DFT results

compound & space group & system & theory & remark & result \\
\hline
cubic zirconium nitride & Fm-3m & Cd_{Zr} defect & RPBE on r2SCAN geometries & not checked against measurements & solution energy of Cd relative to bulk Cd and bulk Zr 4.64 eV \\
cubic nickel monoaluminide & Pm-3m & He bound to the Al vacancy, He–vacancy complex with 7 Al and 7 Ni neighbours plus one Ni-on-Al antisite, vacancy formation included, μ_He = He gas, μ_Al = pure Al & r2SCAN+rVV10 on rescaled r2SCAN geometries & not checked against measurements & E_sol (no ZPE) 4.28 eV; solution energy with zero-point vibrational energy (ZPVE) evaluated at the r2SCAN level 4.37 eV \\
cubic trinickel silicide & Pm-3m & Os_{i} defect & PBEsol on r2SCAN geometries & not checked against measurements; it pushes an atom of Ni off its site & solution energy of Os relative to bulk Os 4.91 eV \\
amorphous MgAl2O4 & - & one Ar atom, at one cell's lowest site, centred 2.15 Å from the nearest atom of the undisturbed glass, closest contact Ar to O 2.59 Å & PBE0-D3(BJ) on r2SCAN+rVV10 geometries & not checked against measurements; a learned potential made the glass; bonds of the glass change & gas insertion energy E_ins (w.r.t. the free gas, negative for binding) 1.97 eV \\
hexagonal hafnium diboride & P6/mmm & Pt_{B} defect, Δμi ≤ 0 and vacancy E_f ≥ 0 as the only bounds on the rich limits, no limits from other compounds & r2SCAN & not checked against measurements; may not be converged with the cell's size & solution energy of Pt under Hf-rich conditions, relative to bulk Pt 2.30 eV; solution energy of Pt under B-rich conditions, relative to bulk Pt 3.90 eV \\
La2Si2O7 in non-crystalline form & - & one N2 molecule, lowest-energy solute site in one amorphous cell, centred 2.28 Å from the nearest atom of the solute-free host, minimum solute–host separation r(N–O) = 2.63 Å & r2SCAN on r2SCAN+rVV10 geometries & not checked against measurements; a learned potential made the glass; bonds of the glass change & gas insertion energy E_ins (w.r.t. the free gas, negative for binding) 0.61 eV \\
hexagonal Ti2AlC & P63/mmc & P bound to the Al vacancy, P coordination: 6 Ti + 6 Al, incl. E_f of the Al vacancy, μ_P from P2(g), μ_Al from elemental Al & r2SCAN & not checked against measurements & E_sol (no ZPE) -1.70 eV; ZPE-corrected solution energy -1.69 eV \\
tetragonal dimolybdenum nitride & I41/amd & Li_{i} defect & optB86b-vdW on r2SCAN geometries & not checked against measurements; the host's order may not be its lowest; the perfect host can distort, which makes this less sure & solution energy of Li relative to bulk Li 3.17 eV \\